DFT results

* NbB$_2$ [P6/mmm], interstitial O diffusion: r²SCAN+rVV10 on rescaled r²SCAN geometries (remark: not checked against measurements; the real crystal is probably full of vacancies, unlike this ideal one) activation barrier for 3D migration neglecting zero-point vibrational energy 1.30 eV, E$_m$ for 3D diffusion (incl. r2SCAN ZPE) 1.26 eV
* Ti [P6$_3$/mmc], interstitial S diffusion: PBEsol on rescaled r²SCAN geometries (remark: not checked against measurements) activation barrier for 3D migration neglecting zero-point vibrational energy 1.40 eV, E$_m$ for 3D diffusion (incl. r2SCAN ZPE) 1.37 eV
* TaB$_2$ [P6/mmm], interstitial F diffusion: r²SCAN+rVV10 on rescaled r²SCAN geometries (remark: not checked against measurements; the real crystal is probably full of vacancies, unlike this ideal one) activation barrier for 3D migration neglecting zero-point vibrational energy 1.15 eV, E$_m$ for 3D diffusion (incl. r2SCAN ZPE) 1.13 eV
* Ti$_2$AlN [P6$_3$/mmc], interstitial C diffusion, at the energy minimum C displaces one N atom and sits on its lattice site: r2SCAN meta-GGA (remark: not checked against measurements; the lowest interstitial has a host atom off its site, which may take a high barrier to reach; in the undisturbed crystal it would dissolve less, bind to vacancies more strongly and perhaps move faster; reaching this path from the most stable site may cost more) activation barrier for 3D migration neglecting zero-point vibrational energy 4.70 eV, 3D migration energy barrier E$_m$ with zero-point correction 4.67 eV
* TiSi$_2$ [Cmcm], interstitial C diffusion: PBEsol on rescaled r²SCAN geometries (remark: not checked against measurements) activation barrier for 3D migration neglecting zero-point vibrational energy 1.89 eV, E$_m$ for 3D diffusion (incl. r2SCAN ZPE) 1.84 eV
* TaN [P$\bar{6}$2m], interstitial Br diffusion, at the energy minimum Br displaces one N atom and sits on its lattice site: r2SCAN meta-GGA (remark: not checked against measurements; the small cell strains the interstitial, raising its energy; the small cell strains the saddle, raising its energy; a lower path may have been missed) activation barrier for 3D migration neglecting zero-point vibrational energy 4.86 eV, 3D migration energy barrier E$_m$ with zero-point correction 4.85 eV
* Ti5Si3 [P63/mcm], Br migration by the interstitial mechanism: r²SCAN+rVV10 on rescaled r²SCAN geometries (remark: not checked against measurements) activation barrier for 3D migration neglecting zero-point vibrational energy 6.79 eV, E$_m$ for 3D diffusion (incl. r2SCAN ZPE) 6.78 eV
* OsAl [Pm-3m], I migration by the interstitial mechanism, at rest I takes a site of Al and pushes that atom out: r²SCAN+rVV10 on rescaled r²SCAN geometries (remark: not checked against measurements; the lowest interstitial has a host atom off its site, which may take a high barrier to reach; the small cell strains the interstitial, raising its energy; the small cell strains the saddle, raising its energy; reaching this path from the most stable site may cost more) activation barrier for 3D migration neglecting zero-point vibrational energy 1.24 eV, E$_m$ for 3D diffusion (incl. r2SCAN ZPE) 1.24 eV
* Ti2N [P42/mnm], P migration by the interstitial mechanism, at rest P takes a site of N and pushes that atom out: r2SCAN meta-GGA (remark: not checked against measurements; the lowest interstitial has a host atom off its site, which may take a high barrier to reach; in the undisturbed crystal it would dissolve less, bind to vacancies more strongly and perhaps move faster; a lower path may have been missed; reaching this path from the most stable site may cost more) activation barrier for 3D migration neglecting zero-point vibrational energy 2.84 eV, 3D migration energy barrier E$_m$ with zero-point correction 2.82 eV
* Ni$_2$Al$_3$ [P$\bar{3}$m1], interstitial He diffusion: RPBE on rescaled r²SCAN geometries (remark: not checked against measurements) activation barrier for 3D migration neglecting zero-point vibrational energy 3.81 eV, E$_m$ for 3D diffusion (incl. r2SCAN ZPE) 3.78 eV
* Mo3Si [Pm-3n], B migration by the interstitial mechanism: RPBE on rescaled r²SCAN geometries (remark: not checked against measurements) activation barrier for 3D migration neglecting zero-point vibrational energy 0.36 eV, E$_m$ for 3D diffusion (incl. r2SCAN ZPE) 0.32 eV